DFT results

Calculations on P on O's site in rutile SnO2 (space group P42/mnm) (charge +3, P relaxed off the site, like an interstitial beside a vacancy) with PBEsol yield a phosphorus–oxygen separation (2 closest O atoms neighbouring P or its initial position) of 1.65 angstrom, a longitudinal force constant between P and each of the 2 nearest O atoms neighboring it or its starting site of 17.9 eV/Å², a shortest P–Sn distance among the neighbors of P and of its initial site of 2.41 angstrom, a P–Sn stretching force constant for the nearest Sn among the neighbors of P and of its initial site of 13.9 eV/Å², a length of each of the 2nd through 3rd shortest P–Sn contacts, counting neighbors of P and of its unrelaxed position of 3.10 angstrom and a k$_{stretch}$(P–Sn) for the 2nd–3rd nearest Sn neighbouring P or its starting site of 1.6 eV/Å².

Calculations on P substituting for Be (P$_{Be}$) in wurtzite beryllium oxide (space group P6$_3$mc) (defect charge of +1) with r2SCAN yield a nearest-neighbor P–O distance of 1.65 angstrom, a k$_{stretch}$(P–O) for the nearest O of 16.1 eV/Å², a 2nd to 3rd shortest P–O interatomic distance of 1.67 angstrom, a k$_{stretch}$(P–O) for the 2nd–3rd closest O atoms to P of 16.1 eV/Å², a distance between P and its 4th closest O neighbour of 2.33 angstrom and a spring constant along the line from phosphorus to the 4th closest oxygen atom of 1.9 eV/Å².